Compound	Case	Method	Remark	Initial-state chemical shift of the O 1s binding energy from its mean in the defect-free film [eV]	Initial-state oxygen 1s core-electron binding energy minus that of the same atom without the defect [eV]
amorphous Ga-Zn-O with Ga:Zn = 1:1	O atom (bonded to 2 Ga and 1 Zn; 2.02 Å from the defect) at an O vacancy holding two H (charge +2; as one H on metal and a hydroxyl; the missing O was bonded to 2 Ga and 1 Zn; nearest metals Ga at 1.9 Å, Ga at 1.9 Å, Ga at 3.5 Å, Zn at 3.8 Å and Ga at 3.8 Å)	DFT-r2SCAN	not checked against measurements; a learned potential made the glass; includes a lasting rearrangement of the glass; without the cell's charged background, about 0.2 eV higher per unit of positive charge; with the core hole its sign may differ	0.31	0.39
amorphous phase of In-Ga-Zn-O with 2:1:1 cation stoichiometry	O atom (bonded to 3 In; 3.45 Å from the defect) at interstitial H (charge +1; as a hydroxyl; nearest metals Zn at 2.6 Å, In at 2.7 Å, In at 3.0 Å, In at 3.0 Å and In at 3.0 Å)	DFT-r2SCAN	not checked against measurements; a learned potential made the glass; includes a lasting rearrangement of the glass; without the cell's charged background, about 0.2 eV higher per unit of positive charge; with the core hole its sign may differ	-0.45	-0.48
amorphous Ga-Zn-O with Ga:Zn = 1:2	O atom (bonded to 1 Ga and 2 Zn; 2.96 Å from the defect) at interstitial H (charge -1; as H on metal; nearest metals Zn at 1.6 Å, Zn at 1.7 Å, Ga at 2.7 Å, Zn at 3.0 Å and Ga at 3.5 Å)	DFT-r2SCAN	not checked against measurements; a learned potential made the glass; usually not the lowest form at this charge; includes a lasting rearrangement of the glass; without the cell's charged background, about 0.2 eV higher per unit of positive charge; with the core hole its sign may differ	-0.19	-0.15
amorphous phase of In-Ga-Zn-O with 1:1:2 cation stoichiometry	O atom (bonded to 1 In and 3 Zn; 2.73 Å from the defect) at an O vacancy holding one H (charge -1; as H on metal; the missing O was bonded to 1 Ga and 2 Zn; nearest metals Zn at 1.6 Å, Ga at 1.7 Å, Zn at 2.1 Å, Zn at 3.2 Å and Ga at 3.3 Å)	DFT-r2SCAN	not checked against measurements; a learned potential made the glass; it may ionize in a larger cell; metals trap two of the electrons, and in HSE06 such forms are almost never as stable as charge +1; without the cell's charged background, about 0.2 eV higher per unit of positive charge; with the core hole its sign may differ	0.00	0.08